Calculated properties

cubic Y2O3 [Ia-3], F on O's site next to Zr on Y's site, in its lowest form at each charge by DD-r2SCAN (remark: not checked against measurements) -> Ω_rel at q = 0 0.5 Å3, minimum dE_f/dε over defect orientations for biaxial tensile strain in the (001) plane, charge state 0 -29 meV/%, max. slope of formation energy vs. (001) biaxial tensile strain across orientational variants of the defect, charge 0 14 meV/%, strain derivative of the defect formation energy for uniaxial stress along [110] (tensile strain positive), charge state 0, minimum over defect orientations -29 meV/%, maximum ∂E_form/∂ε over orientations, uniaxial tension along [110] with lateral relaxation, charge state 0 41 meV/%
m-ZrO2, Ga_Zr-V_O pair, lowest-energy configuration for each charge state by HSE (remark: not checked against measurements) -> relaxation volume ΔV_rel of the -1 charge state, Fermi energy at the valence band edge -1.3 Å3, relaxation volume of the defect with charge -1, electron chemical potential at the CBM -0.8 Å3, rate of change of the formation energy with equibiaxial tensile strain in (001), charge -1, Fermi level at the top of the valence band 49 meV/%, rate of change of formation energy with axial tensile strain, stress applied along [100] only, charge -1, electron chemical potential at the valence band maximum -19 meV/%
wurtzite GaN [P63mc], Li_Ga-Zn_Ga pair, lowest-energy configuration for each charge state by HSE (remark: the pair may not be bound; not checked against measurements) -> relaxation volume ΔV_rel of the -2 charge state, Fermi energy at the valence band edge 4.3 Å3, relaxation volume of the defect with charge -2, electron chemical potential at the CBM -7.9 Å3, rate of change of the formation energy with equibiaxial tensile strain in (001), charge -2, Fermi level at the top of the valence band -47 meV/%, rate of change of the formation energy with uniaxial-stress tensile strain along [100], q = -2, Fermi energy at the valence band edge, lowest value over orientations -26 meV/%, maximum strain derivative of the defect formation energy over orientations, uniaxial tension along [100], charge state -2, Fermi level at the VBM -11 meV/%
MgO [Fm-3m], Re on Mg's site, in its lowest form at each charge by HSE (remark: not checked against measurements) -> Ω_rel at q = 0 3.3 Å3
beta-Ga2O3 [C2/m], N_O-Sn_Ga pair, lowest-energy configuration for each charge state by r²SCAN (remark: not checked against measurements) -> Ω_rel at q = 0 9.1 Å3, rate of change of formation energy with (001) in-plane biaxial tensile strain at charge 0 -154 meV/%, dE_f/dε (uniaxial stress ∥ [100], tensile ε > 0, q = 0) -41 meV/%
Ge-I, S_Ge-H_i pair, lowest-energy configuration for each charge state by DD-r2SCAN -> relaxation volume ΔV_rel of the +1 charge state, Fermi energy at the valence band edge 11.0 Å3, relaxation volume of the defect with charge +1, electron chemical potential at the CBM 18.7 Å3, rate of change of the formation energy with equibiaxial tensile strain in (001), charge +1, Fermi level at the top of the valence band -66 meV/%, rate of change of the formation energy with uniaxial-stress tensile strain along [110], q = +1, Fermi energy at the valence band edge, lowest value over orientations -76 meV/%, maximum strain derivative of the defect formation energy over orientations, uniaxial tension along [110], charge state +1, Fermi level at the VBM 11 meV/%
cubic RuAl [Pm-3m], W_Ru at the (110) APB, displacement vector 1/2[1-11], after lateral displacement from the ideal structure by r²SCAN -> ΔV_rel at a site remote from the fault plane 5.3 Å3
trigonal Ta2N [P-31m], Ar bound to the Ta vacancy, Ar with 4 N and 5 Ta neighbors by r²SCAN (remark: rough, from a coarse k-mesh) -> Ω_rel 5.6 Å3